Within HSE06, As on N's site next to Mn on Ga's site in wurtzite GaN (space group P63mc) (charge -1, spin 5/2, about C3v symmetry, nucleus: Mn with 3 N at 2.05 Å and 1 As at 2.35 Å, part of the defect and with the most spin) (remark: transition-metal guests' couplings missed their lab check; the orbital term is left out, and may be large) is found to have a ⁵⁵Mn A-tensor principal component (smallest in magnitude) of -86.2 MHz, a ⁵⁵Mn principal HFCC Aii (intermediate in magnitude) of -86.2 MHz, a ⁵⁵Mn principal hyperfine coupling constant (largest in magnitude) of -92.8 MHz and a contact hyperfine coupling of manganese-55 arising from core spin polarization of -218 MHz.